Simulation summary

1. monoclinic CrO<sub>3</sub>Zn (space group C2/c): r²SCAN+U pressure coefficient of the band gap dE_g/dP -8.1 meV/GPa, calculated volumetric deformation potential of the energy gap 1.43 eV, calculated logarithmic volume derivative of the minimum direct bandgap 1.38 eV, d ln μ/d ln V of the magnetic moment μ 0.51, bulk modulus (K) 175 GPa
2. CaAgGa3 (space group Cmcm): r²SCAN wavelength at the reflectance minimum 460 nm, reflectivity at the bottom of the spectral dip 54 %
3. tetragonal Al<sub>4</sub>CuPd<sub>5</sub> (space group P4/mmm): r²SCAN electronic density of states at the Fermi level N(E<sub>F</sub>) 0.33 per eV per atom
4. orthorhombic AlCuHf (space group Amm2): r²SCAN volume magnetization μ<sub>0M</sub> 0.22 T, P(E<sub>F</sub>) -1 %
5. triclinic O<sub>20</sub>Pa<sub>9</sub>Sr (space group P-1): r²SCAN enthalpy of formation -3.86 eV/atom
6. orthorhombic STe<sub>2</sub>Y (space group Cmcm): r²SCAN+rVV10 mean Bader atomic volume of yttrium 15.7 Å3, mean Bader atomic volume of tellurium 31.0 Å3, mean Bader atomic volume of sulfur 29.2 Å3
7. hexagonal Cd<sub>3</sub>Gd (space group P6<sub>3</sub>/mmc): r²SCAN volume per atom 23.6 Å^3/atom
8. orthorhombic B<sub>4</sub>LaRu (space group Pbam): r²SCAN volume per atom 11.1 Å^3/atom